First-principles data

RPBE predicts that zircon-type scandium orthophosphate has a calculated smallest direct gap of 4.842 eV. rigid-ion Morse (force field) predicts that Mg2TiGeO6 in No. 146 has a volume of 10.2 Å³ per atom. DFT (PBEsol) gives the neutral O self-interstitial in Sc2TiSiO7 in No. 8 (33-atom cell, μi = μi(pure element)) (remark: doubtful: it includes the strain energy of another functional's geometry) a defect formation energy of 0.71 eV. DFT (r2SCAN) predicts that the (10-10) face of 2H-aluminum nitride (8.1 Å thick) (remark: doubtful: it includes the strain energy of another functional's geometry) has a surface energy of 2.35 J/m².